PBEsol predicts that Y₂HfIr₃ in P4/mmm has an incompressibility of 160 GPa.